Calculated properties

formula	space group	method	result
Sc9InAl2	P4/mmm	r²SCAN	quadrupole coupling size (Al) 0.450 MHz; highest NQR line (Al) 0.135 MHz
CaMg2Bi2	P-3m1	r2SCAN+rVV10	quadrupole coupling size (Mg) 0.205 MHz; highest NQR line (Mg) 0.062 MHz; field gradient Vzz (Bi) 4.72 ×10²¹ V/m²; field gradient's asymmetry (Bi) 0.00; quadrupole coupling size (Bi) 48.1 MHz; highest NQR line (Bi) 8.02 MHz
YAgGe2	P4/mmm	r²SCAN	quadrupole coupling size (Ge) 68.6 MHz; highest NQR line (Ge) 11.1 MHz
Rb3VTe3Se	R3m	r2SCAN+rVV10	quadrupole coupling size (V) 0.526 MHz; highest NQR line (V) 0.113 MHz; field gradient Vzz (Te) 10.8 ×10²¹ V/m²; field gradient's asymmetry (Te) 0.49; field gradient Vzz (Se) 0.97 ×10²¹ V/m²; field gradient's asymmetry (Se) 0.00
HfBeB	P-6m2	r²SCAN	quadrupole coupling size (Be) 0.254 MHz; highest NQR line (Be) 0.127 MHz; field gradient Vzz (B) 0.34 ×10²¹ V/m²; field gradient's asymmetry (B) 0.00; quadrupole coupling size (B) 0.336 MHz; highest NQR line (B) 0.168 MHz
ZnMnF4	P21/c	r2SCAN+U	quadrupole coupling size (Mn) 25.8 MHz; highest NQR line (Mn) 7.74 MHz
NaAs4O6Br	Pnma	r2SCAN+rVV10	quadrupole coupling size (Br) 36.4 MHz; highest NQR line (Br) 18.2 MHz
MgIn2Bi	P4/mmm	r2SCAN+rVV10	quadrupole coupling size (In) 117 MHz; highest NQR line (In) 18.5 MHz; field gradient Vzz (Bi) 48.4 ×10²¹ V/m²; field gradient's asymmetry (Bi) 0.00; quadrupole coupling size (Bi) 494 MHz; highest NQR line (Bi) 82.3 MHz